Calculated properties

Task: estimate the hybrid DFT (HSE06) result for Cu2Ni3Sn2(0 1 0) [Cm] (film 5.8 angstroms in thickness).
Answer: work function φ 4.2 eV

Task: estimate the DFT (LDA) result for nitrogen replacing carbon (N_C) (next to 3 Hf and 3 Ta) in V2HfTa2C5 [R3m] (1 out of 20) (remark: doubtful: it includes the strain energy of another functional's geometry).
Answer: substitutional energy -2.0 eV

Q: What does Hartree-Fock give for Se substituting for Te in Ga4TeS3 [Cm] (1 in 4)?
A: The theoretical max. energy gap near E_F is 7.608 eV and the theoretical energy gap between occupied and unoccupied states is 7.608 eV.

Q: What does OFR2 give for NbCoTe2 [Cmce]?
A: The density of electronic states g(E) within roughly 0.4 eV on either side of the Fermi level is 0.863 states/eV per atom.

Task: estimate the DFT (LDA) result for a slab cut parallel to the (11-20) plane of ZrAuGa (around 9 angstroms thick, outermost gold swapped out for zinc).
Answer: density of electronic states g(E) within roughly 0.2 eV on either side of the Fermi level 0.821 states/eV per atom

Q: What does r2SCAN+rVV10 give for potassium replacing strontium (K_Sr) in BaSrNCl [R3m] (1 out of 7)?
A: The net spin magnetic moment per cell is 1 μ_B and the maximum atom-resolved spin moment is 0.269 μ_B.

Task: estimate the DFT (r2SCAN) result for Cu3Ti-type Cu3Sn.
Answer: formation energy per atom 0.0 eV/atom
Measurements on it find a formation enthalpy of -32.8 kJ/mol (orthorhombic Cu3Ti type).

Q: What does hybrid DFT (HSE06) give for RbTlS(11-20) [P3m1] (film 4.3 angstroms in thickness)?
A: The theoretical VBM–CBM gap is 2.5 eV.

Task: estimate the SG4 result for a 2D form of BiSbSe3 [Pmn21] (1 ML) (remark: doubtful).
Answer: harmonic mean of the directional hole effective masses 0.575 m0

Q: What does hybrid DFT (HSE06) give for Mg3Y2CuAu [Amm2]?
A: The formation energy per atom is -0.3 eV/atom.

Q: What does hybrid DFT (HSE06) give for beta-platinum dioxide(1 0 0) (film 13.4 angstroms in thickness)?
A: The IP is 7.2 eV.

Task: estimate the vdW-DF result for Ba2InO3Cl(1 0 0) [P4/nmm] (film 8.4 angstroms in thickness).
Answer: theoretical minimum direct band gap 1.834 eV

Q: What does r2SCAN+rVV10 give for the (110) surface of Mg2ScPd [F-43m] (9.4 Å film)?
A: The density of electronic states g(E) within roughly 0.2 eV on either side of the Fermi level is 0.763 states/eV per atom.

Q: What does DFT (r2SCAN) give for TiAl7O12 [P1]?
A: The mean interatomic distance between titanium and its 6 nearest neighbouring atoms is 2.054 Å.

Q: What does hybrid DFT (HSE06) give for Cd2HgSSe2(11-20) [P3m1] (film 10.6 angstroms in thickness)?
A: The E_surf is 0.3 J m⁻².

Q: What does MGGAC give for Fe3Al [P63/mmc]?
A: The density of electronic states g(E) within roughly 0.2 eV on either side of the Fermi level is 0.576 states/eV per atom, the spin polarization near the Fermi level is -34.06 % and the maximum atom-resolved spin moment is 2.662 μ_B.
In the lab, Fe3Al (D03, Fm-3m) shows an ordered moment of 1.46 μB (for Fe, 298 K, A site, neutron diffraction).

Q: What does DFT (r2SCAN) give for TaMnNi6 [P4/mmm]?
A: The formation energy per atom is -0.3 eV/atom.

Q: What does hybrid DFT (HSE06) give for a neutral tellurium vacancy (V_Te) (site 3 of 4) in Zn3Al2Te6 [R3] (33-site supercell)?
A: The theoretical max. energy gap near E_F is 1.663 eV and the theoretical energy gap between occupied and unoccupied states is 1.663 eV.

Q: What does revPBE0 give for nitrogen replacing carbon (N_C) (site 3 of 8) in Ti3Si5C8 [Pm] (1 out of 16)?
A: The theoretical max. energy gap near E_F is 1.536 eV, the net spin magnetic moment per cell is 1 μ_B and the maximum atom-resolved spin moment is 0.138 μ_B.

Q: What does r2SCAN+rVV10 give for Mo3S3SeTe2 [Cm]?
A: The conduction-band effective mass is 0.71 m0.

Q: What does DFT (PBEsol) give for neutral gallium on the ruthenium site (Ga_Ru) in Sr2RuGa [R3m] (28-atom supercell, referenced to the pure elements)?
A: The formation enthalpy is -0.8 eV.

Task: estimate the HISS result for Ni substituting for Cu (8-fold site) in Ca2MgCu3Sn4 [C222] (1 in 9).
Answer: density of electronic states g(E) within roughly 0.4 eV on either side of the Fermi level 0.312 states/eV per atom

Q: What does rVV10 give for a sheet of VSn3SSe7 [Cm] (2 layers)?
A: The density of electronic states g(E) within roughly 0.2 eV on either side of the Fermi level is 0.288 states/eV per atom, the spin polarization near the Fermi level is 40.41 % and the maximum atom-resolved spin moment is 0.736 μ_B.

Q: What does hybrid DFT (HSE06) give for copper replacing manganese (Cu_Mn) in MnV2O4 [I41/amd] (1 out of 4) (remark: not the ground state)?
A: The net spin magnetic moment per cell is 30 μ_B and the maximum atom-resolved spin moment is 4.532 μ_B.

Task: estimate the r2SCAN+rVV10 result for Li substituting for Zn (site 1 of 3) in MgZnSSe [Cm] (1 in 9) (remark: doubtful).
Answer: net spin magnetic moment per cell 0.250 μ_B and maximum atom-resolved spin moment 0.031 μ_B

Task: estimate the vdW-DF-cx result for the (100) surface of Mg2Cd3S3Se2 [Imm2] (8.3 Å film).
Answer: IP 5.9 eV

Q: What does BEEF-vdW give for MnCo4(1 1 0) [I4/m] (film 3.9 angstroms in thickness) (remark: doubtful: it includes the strain energy of another functional's geometry)?
A: The E_surf is 2.4 J m⁻².

Q: What does hybrid DFT (HSE06) give for phosphorus replacing oxygen (P_O) (site 2 of 3) in Sr3Hf2O7 [Ccce] (1 out of 14) (remark: doubtful: it includes the strain energy of another functional's geometry)?
A: The substitutional energy is 6.5 eV.

Task: estimate the DFT (LDA) result for Ge substituting for C in V2AlC MAX phase [P63/mmc] (1 in 8) (remark: doubtful: it includes the strain energy of another functional's geometry).
Answer: substitutional energy 4.9 eV

Q: What does rev-vdW-DF2 give for TiCl2I [Cmcm] (remark: doubtful: the cell's symmetry or starting geometry may have kept it from a lower structure)?
A: The density of electronic states g(E) within roughly 0.4 eV on either side of the Fermi level is 1.075 states/eV per atom, the spin polarization near the Fermi level is 19.34 % and the maximum atom-resolved spin moment is 0.136 μ_B.

Q: What does hybrid DFT (HSE06) give for In2BiTe(0 1 0) [Cmcm] (film 8.9 angstroms in thickness) (remark: doubtful)?
A: The density of electronic states g(E) within roughly 0.2 eV on either side of the Fermi level is 0.323 states/eV per atom.

Q: What does SG4 give for Ba2MgAu6Si [R-3m]?
A: The theoretical VBM–CBM gap is 0.0 eV.